Q: What does r²SCAN give for Ta<sub>2</sub>BaO<sub>6</sub> [P-31m, no. 162] (+0.8% biaxial strain in the (0001) plane)?
A: The perpendicular strain ε<sub>⊥</sub> along the (0001) normal is -0.842 %.